Calculated properties

When the (01$\bar{1}$8) surface plane of rhombohedral Ca$_{2}$HfSnN$_{4}$ (R$\bar{3}$m, no. 166) is calculated with r2SCAN+rVV10, the surface formation energy is 1.2 J/m². When monoclinic ordered HfTe$_{0.5}$SeS$_{0.5}$ (P2/m, no. 10) (temperature: 300, bands: hse06) is calculated with Boltzmann transport with scattering in proportion to the density of states (r2SCAN's bands fitted to HSE06's, with spin-orbit coupling), the undoped Seebeck coefficient at 300 K (scattering rate proportional to the DOS) is 163 uV/K. We ran r²SCAN on tetragonal MoGe$_{2}$ and found that its spin polarization of the current (negative for minority spin) is 0.00 %, its minimum plasma frequency over all directions is 2.01 eV, its largest principal plasma frequency is 2.57 eV, its resistivity × mean free path (ρλ) is 55.6 10⁻¹⁶ Ω m², its best-axis ρλ product is 43.3 10⁻¹⁶ Ω m² and its ρ$_{0λ}$ along the worst transport axis is 64.7 10⁻¹⁶ Ω m². We ran r²SCAN on orthorhombic ZnSiN$_{2}$ (temperature: 300) and found that its c-axis κ$_{lat}$ at 300 K from first-principles Boltzmann transport (r²SCAN) is 59.75 W/mK. When LiNbO3-type ZnTiO$_{3}$ (R3c, no. 161) is calculated with r2SCAN+rVV10, the volume is 10 Å³ per atom. We ran G0W0 from r2SCAN on tetragonal ordered Cs$_{2}$Cd$_{0.5}$Zn$_{0.5}$Sn (P4$_{2}$/m, no. 84) and found that its electron energy at the onset of rapid impact ionization from G0W0 is 2.4 eV, its fast impact ionisation onset E$_{onset}$ for holes (G₀W₀) is 2.3 eV, its electron lifetime τ(E$_{c}$ + 15 eV) from G_0W_0 is 0.47 fs and its computed E$_{g}$ (G0W0, as used in the ionization rates) is 1.27 eV. When tetragonal Ta$_{3}$Bi (P4/nmm, no. 129) is calculated with r2SCAN, with independent particles, the imaginary part of the film's refractive index at 193 nm is 2.86, the real part of the film's complex refractive index at 193 nm is 1.58 and the absorber thickness for OD = 3 at λ = 193 nm is 37 nm. We ran HSE06 on trigonal PbRe$_{2}$O$_{8}$ (P$\bar{3}$, no. 147) and found that its computed lowest direct bandgap is 4.92 eV. We ran r2SCAN, from the Fermi surface on triclinic ordered TiGe$_{0.25}$Si$_{1.75}$ (P$\bar{1}$, no. 2) and found that its mean free-carrier plasma frequency ω$_{pl}$ is 2.95 eV. We ran r2SCAN+U on tetragonal Mg$_{4}$VO$_{5}$ (I4/m, no. 87) (temperature: 300) and found that its relative weight of four-phonon processes in the scattering of heat-conducting phonons at 300 K (r2SCAN+U Boltzmann transport) is 5.9 %, its Λ$_{50}$ (r2SCAN+U phonon BTE, 300 K) is 72.3 nm and its Δκ$_{lat}$/κ$_{lat}$ on full isotopic enrichment of every element (r2SCAN+U, 300 K) is 5.1 %. We ran HSE06 with independent particles, at long wavelengths on MgNiO3 (R-3) (wavelength: 193) and found that its static refractive index (HSE06, independent-particle approximation) is 2.47 and its zero-frequency IPA birefringence from the HSE06 band structure is 0.103. When tetragonal Ba$_{2}$IrH$_{5}$ (I4mm, no. 107) is calculated with r²SCAN, the D$_{calc}$ is 5.98 g cm⁻³ and the atomization energy per atom is 3.53 eV per atom. We ran r²SCAN on GaAlP2 (P-4m2) and found that its bulk modulus is 89 GPa. We ran r2SCAN+rVV10 on rhombohedral ordered Ge$_{1.5}$Si$_{0.5}$Te$_{3}$ (R3, no. 146) and found that its D$_{calc}$ is 5.01 g cm⁻³, its ΔE vs. competing phases is 26 meV/atom and its atomization energy per atom is 3.24 eV per atom. We ran HSE06 on monoclinic Ba$_{3}$TaNb$_{5}$Si$_{4}$O$_{26}$ (Cm, no. 8) and found that its computed band-gap energy is 4.3 eV. We ran HSE06 on orthorhombic TlAu$_{2}$InTe$_{4}$ (I222, no. 23) and found that its computed lowest direct bandgap is 0.99 eV.